Task: estimate the DFT (r2SCAN) result for Ti4RuZn3 [P4/mmm, no. 123].
Answer: C_abs/V of a small sphere in water (400–700 nm) 13 μm²/μm³ and C_abs/V of a small sphere in water (700–1350 nm) 3.8 μm²/μm³

Q: What does DFT (r2SCAN) give for TiPd6Ag [P4/mmm]?
A: The C_abs/V of a small sphere in water (400–700 nm) is 10 μm²/μm³ and the C_abs/V of a small sphere in water (700–1350 nm) is 3.7 μm²/μm³.

Task: estimate the DFT (r2SCAN) result for Nb7Ru [I4/mmm, no. 139].
Answer: C_abs/V of a small sphere in water (400–700 nm) 11 μm²/μm³ and C_abs/V of a small sphere in water (700–1350 nm) 3.4 μm²/μm³

Q: What does DFT (r2SCAN) give for Sc6C2O2N [C2/m, no. 12]?
A: The C_abs/V of a small sphere in water (400–700 nm) is 15 μm²/μm³ and the C_abs/V of a small sphere in water (700–1350 nm) is 10 μm²/μm³.

Q: What does DFT (r2SCAN) give for CaZn2Si2 [P4/nmm, no. 129]?
A: The C_abs/V of a small sphere in water (400–700 nm) is 8.6 μm²/μm³ and the C_abs/V of a small sphere in water (700–1350 nm) is 6.7 μm²/μm³.

Q: What does DFT (r2SCAN) give for V3C [Cmcm, no. 63]?
A: The C_abs/V of a small sphere in water (400–700 nm) is 9.9 μm²/μm³ and the C_abs/V of a small sphere in water (700–1350 nm) is 3.8 μm²/μm³.

Q: What does r2SCAN+rVV10 give for MgSnTe2 [R-3m, no. 166]?
A: The C_abs/V of a small sphere in water (400–700 nm) is 5.6 μm²/μm³ and the C_abs/V of a small sphere in water (700–1350 nm) is 0.31 μm²/μm³.

Q: What does DFT (r2SCAN) give for Pt2CuB [Cmcm, no. 63]?
A: The C_abs/V of a small sphere in water (400–700 nm) is 14 μm²/μm³ and the C_abs/V of a small sphere in water (700–1350 nm) is 5.5 μm²/μm³.